Simulation summary

According to DD-RSH-CAM with spin-orbit coupling, Sr3Ga3Ge2TaO14 (P321) has a calculated energy gap of 7.2 eV.
According to r²SCAN, ZrPtB (P-3m1) (NM calculation) has a calculated energy gap of 0.0 eV.